First-principles data

DFT-PBEsol gives neutral antisite nickel on the magnesium sublattice in CaMgNi4 (F-43m) (simulation box of 24 atoms) a density of states within about 0.4 eV of the Fermi level of 1.103 states/eV per atom.
r²SCAN+D3(BJ) gives NbW3Se8 (Pm) a density of states within about 0.4 eV of the Fermi level of 0.340 states/eV per atom.
DFT-PBE predicts that Cu substituting for Pd (next to 3 Ni and 9 Pd) in NiPd (P-3m1) (8.33% Cu) has a density of states within about 0.4 eV of the Fermi level of 1.465 states/eV per atom, a spin polarisation near the Fermi level of -51.77 %, a net spin moment of the cell of 11.12 μB and a largest spin moment on one atom of 0.783 μB.
DFT (r2SCAN) predicts that an oxygen atom occupying a carbon lattice site in Ti2CN (R-3m) (25% O doping) has a density of states within about 0.4 eV of the Fermi level of 0.340 states/eV per atom.
MS2 gives Mo2RuIrO8 (P2/m) a density of states within about 0.4 eV of the Fermi level of 0.501 states/eV per atom.
PW91 predicts that Nb3CN2 (Amm2) (remark: doubtful: the average over energy may be far from the value at the Fermi level itself, and can even change the other way) has a density of states within about 0.4 eV of the Fermi level of 0.264 states/eV per atom.
r²SCAN+D3(BJ)-ATM gives a scandium atom occupying a tungsten lattice site (site 1 of 3) in WSiC2 (P3m1) (8.33% Sc doping) a density of states within about 0.4 eV of the Fermi level of 0.306 states/eV per atom.
DFT-PBEsol predicts that CoS2 (Pa-3) has a density of states within about 0.4 eV of the Fermi level of 0.577 states/eV per atom, a spin polarisation near the Fermi level of 22.81 % and a largest spin moment on one atom of 0.701 μB. Experimentally, it has an ordered moment of 0.882 μB (pyrite type, single crystal, for Co, 20 K, unpolarised neutron diffraction).
DFT (r2SCAN) gives Ta3WO8 (C2/m) a density of states within about 0.4 eV of the Fermi level of 0.376 states/eV per atom.
DFT-PBEsol predicts that a neutral vacancy on the molybdenum sublattice in WMoSi4 (Cmmm) (simulation box of 36 atoms) has a density of states within about 0.4 eV of the Fermi level of 0.135 states/eV per atom.
revPBE predicts that Nb2TiMoN4 (P-3m1) has a density of states within about 0.4 eV of the Fermi level of 0.494 states/eV per atom.
DFT-PBE gives a lead atom occupying a bismuth lattice site in Cu3Sn2Bi (P-3m1) (substituted fraction x = 1/6) a density of states within about 0.4 eV of the Fermi level of 0.401 states/eV per atom.
DFT (r2SCAN) gives HfWTi2O8 (Pmm2) a density of states within about 0.4 eV of the Fermi level of 0.133 states/eV per atom.
DFT-PBEsol predicts that a neutral vacancy on the tellurium sublattice in MoReS3Te (P3m1) (simulation box of 24 atoms) has a density of states within about 0.4 eV of the Fermi level of 0.284 states/eV per atom.
DFT-PBEsol predicts that neutral antisite lithium on the platinum sublattice (site 1 of 3) in Li4Pt3Pd3B2 (P21) (simulation box of 24 atoms) has a density of states within about 0.4 eV of the Fermi level of 0.293 states/eV per atom.
DFT-PBEsol predicts that a lanthanum atom occupying a cerium lattice site in CeCo2Si2 (I4/mmm) (substituted fraction x = 1/5) has a density of states within about 0.4 eV of the Fermi level of 1.256 states/eV per atom.
optB88-vdW gives a molybdenum atom occupying a titanium lattice site in TiNbH4 (R-3m) (substituted fraction x = 1/4) a density of states within about 0.4 eV of the Fermi level of 0.377 states/eV per atom.
vdW-DF predicts that W4Mo2Ir3Ag3 (Pm) has a density of states within about 0.4 eV of the Fermi level of 0.669 states/eV per atom.
rSCAN predicts that Ti5Si3 (P63/mcm) has a density of states within about 0.4 eV of the Fermi level of 0.626 states/eV per atom.
DFT-PBEsol predicts that a neutral vacancy on the sulfur sublattice (4-fold site) in a sheet of NiGa2S4 (simulation box of 28 atoms) has a density of states within about 0.4 eV of the Fermi level of 0.367 states/eV per atom, a spin polarisation near the Fermi level of -14.04 %, a net spin moment of the cell of 2.633 μB and a largest spin moment on one atom of 0.942 μB.
DFT (r2SCAN) gives a neutral Ti-on-Zr antisite in ZrTiNO (R3m) (28-atom cell) a density of states within about 0.4 eV of the Fermi level of 0.406 states/eV per atom.
DFT-PBEsol gives a neutral vacancy on the platinum sublattice in RhPt2 (P-3m1) (biaxial ε∥ = +1.5% in (0001) ({111} in cubic indices), 27 atoms/cell) a density of states within about 0.4 eV of the Fermi level of 1.612 states/eV per atom.
DFT (r2SCAN) predicts that a strontium atom occupying an yttrium lattice site in YB2C2 (P4/mbm) (substituted fraction x = 1/8) has a density of states within about 0.4 eV of the Fermi level of 0.151 states/eV per atom.
MS2 gives Hf2TiC3 (P-3m1) a density of states within about 0.4 eV of the Fermi level of 0.136 states/eV per atom.
rSCAN gives Se substituting for S (8-fold site) in KCu4S3 (P4/mmm) (1 in 12) (remark: doubtful) a density of states within about 0.4 eV of the Fermi level of 0.388 states/eV per atom.
DFT-PBE predicts that TiAl3O6 (R3) (remark: doubtful) has a density of states within about 0.4 eV of the Fermi level of 0.326 states/eV per atom and a spin polarisation near the Fermi level of 98.64 %.
DFT (r2SCAN) gives Fe2PdPt5 (Fmmm) a density of states within about 0.4 eV of the Fermi level of 0.787 states/eV per atom, a spin polarisation near the Fermi level of -19.61 % and a largest spin moment on one atom of 3.455 μB.
SCAN gives Pt3S2Se4 (P3m1) a density of states within about 0.4 eV of the Fermi level of 0.116 states/eV per atom.
PBE+D3(BJ) gives a neutral Te vacancy in TaNbS2Te2 (P-6m2) (24-atom cell) (remark: doubtful) a density of states within about 0.4 eV of the Fermi level of 0.683 states/eV per atom.
SCAN predicts that an arsenic atom occupying a tellurium lattice site (next to 3 Ta) in TaWSe2Te2 (P3m1) (substituted fraction x = 1/8) has a density of states within about 0.4 eV of the Fermi level of 0.403 states/eV per atom.
DFT (r2SCAN) gives a fluorine atom occupying a hydrogen lattice site in cubic LuH2 (substituted fraction x = 1/16) a density of states within about 0.4 eV of the Fermi level of 0.198 states/eV per atom.
DFT-PBEsol gives a zinc atom occupying an indium lattice site in Hf2InC MAX phase (substituted fraction x = 1/8) a density of states within about 0.4 eV of the Fermi level of 0.319 states/eV per atom.